hybrid DFT (HSE06) predicts that Ta2Co2AlAs (tantalum cobalt aluminum arsenide) (Ama2) has a crystal density of 10.70 g/cm^3, a mean nearest-neighbour (NN) spacing of 2.431 Å, a unit-cell edge length a of 7.986 Å, a lattice constant b of 7.987 Å and a lattice parameter c of 11.32 Å.
DFT (r2SCAN) gives Al4B3P7 (Imm2) a crystal density of 2.587 g/cm^3, a mean nearest-neighbour (NN) spacing of 2.112 Å, a unit-cell edge length a of 3.539 Å, a lattice constant b of 24.84 Å, a lattice parameter c of 5.217 Å and an average first-shell bond length around the P site of 2.144 Å.
DFT (PBEsol) gives SmFeGe (samarium iron germanide) (P4/nmm) a crystal density of 8.275 g/cm^3, a mean nearest-neighbour (NN) spacing of 2.570 Å, a unit-cell edge length a of 4.086 Å, a lattice parameter c of 6.703 Å and an average nearest-neighbor distance at the 4-coordinate Ge site of 2.370 Å.
DFT (r2SCAN) predicts that BeCuGaS3 (beryllium copper gallium sulfide) (Cc) has a crystal density of 3.854 g/cm^3, a mean nearest-neighbour (NN) spacing of 2.158 Å, a unit-cell edge length a of 6.317 Å, a lattice constant b of 10.93 Å, a lattice parameter c of 6.317 Å and a β angle of the conventional unit cell of 109.5 degrees.
DFT (PBEsol) predicts that B2 CoFe (Pm-3m) (+4.5% isotropic strain within the (110) plane) has a crystal density of 8.236 g/cm^3, a mean nearest-neighbour (NN) spacing of 2.408 Å, a smallest first-neighbour distance of cobalt of 2.408 Å, a d_max from Co to its first coordination shell of 2.533 Å and a strain along the (110) plane normal of -3.368 %. When unstrained CoFe (wairauite, Pm-3m) is measured, the density is 8.2 g/cm³.
DFT (PBEsol) predicts that ordered Al0.25In0.75S (Cc) has a crystal density of 4.627 g/cm^3, a mean nearest-neighbour (NN) spacing of 2.436 Å, a unit-cell edge length a of 7.741 Å, a lattice constant b of 20.87 Å, a lattice parameter c of 5.888 Å and a β angle of the conventional unit cell of 131.1 degrees.
DFT (r2SCAN) gives Ba2Au3Pb4As (barium gold lead arsenide) (P-4m2) a crystal density of 10.11 g/cm^3, a mean nearest-neighbour (NN) spacing of 3.007 Å, a unit-cell edge length a of 5.137 Å, a lattice parameter c of 11.01 Å and an average first-shell bond length around the Pb site of 2.892 Å.
DFT (r2SCAN) gives AgInTe2 (P21) a crystal density of 5.792 g/cm^3, a mean nearest-neighbour (NN) spacing of 2.774 Å, a unit-cell edge length a of 7.903 Å, a lattice constant b of 7.548 Å, a lattice parameter c of 9.187 Å and a β angle of the conventional unit cell of 90.19 degrees. In experiments on AgInTe2 (chalcopyrite, I-42d), the density is 6.08 g/cm³.
DFT (r2SCAN) gives Sb5AlN3As3 (P3m1) a crystal density of 5.816 g/cm^3, a mean nearest-neighbour (NN) spacing of 2.455 Å, a unit-cell edge length a of 3.226 Å, a lattice parameter c of 28.59 Å and an average first-shell bond length around the Sb site of 2.379 Å.
r2SCAN+rVV10 gives Sn5Se6 (tin selenide) (R-3m) a crystal density of 6.061 g/cm^3, a mean nearest-neighbour (NN) spacing of 2.836 Å, a unit-cell edge length a of 4.107 Å, a lattice parameter c of 60.04 Å and an average first-shell bond length around the Se site of 2.941 Å.
DFT (PBEsol) gives the Ta-Co-Ag compound Ta3Co4Ag (P3m1) a crystal density of 13.01 g/cm^3, a mean nearest-neighbour (NN) spacing of 2.532 Å, a unit-cell edge length a of 2.751 Å, a lattice parameter c of 17.27 Å and an average nearest-neighbor distance at the 12-coordinate Ta site of 2.794 Å.
DFT (r2SCAN) predicts that La3V2O7 (lanthanum vanadium oxide) (I4/mmm) (remark: not the ground state) has a crystal density of 6.722 g/cm^3, a mean nearest-neighbour (NN) spacing of 2.122 Å, a unit-cell edge length a of 3.911 Å, a lattice parameter c of 20.37 Å and an average nearest-neighbor distance at the 6-coordinate V site of 1.994 Å.